Calculated properties

| Formula | Space group | System | Theory | Remark | Result |
|---|---|---|---|---|---|
| PbZn2O3 | Immm | external pressure of 10 GPa | HSE06 | - | calculated electronic band gap 2.78 eV |
| Ba4PtSeI2 | P2/m | - | HSE06 | doubtful: it includes the strain energy of another functional's geometry | ΔHf -1.62 eV per atom |
| Al2SeSCl2 | Pm | +2.4% strain applied along the [010] axis | r2SCAN+D3(BJ) | doubtful | CBM effective mass 0.42 m₀ |
| C8H18N2O4 | C2/m | - | HSE06+D3(BJ) | - | calculated minimum vertical band gap 6.910 eV |